hexagonal Bi<sub>3</sub>AlSc<sub>2</sub> [P-6m2, hexagonal]
functional: vdW-DF-cx
atomic volume: 27.2 Å³ per atom

Zn3HgS2Se2 [Cm]
functional: PET-OMat-S (machine-learned potential)
shear modulus (VRH average): 23.94 GPa
Hill Young's modulus E<sub>H</sub>: 62.87 GPa
ν<sub>H</sub>: 0.313
longitudinal sound velocity v<sub>l</sub> (polycrystalline): 4.011 km/s
aggregate shear-wave velocity V<sub>S</sub>: 2.092 km/s
Debye temperature from elastic constants: 243.4 K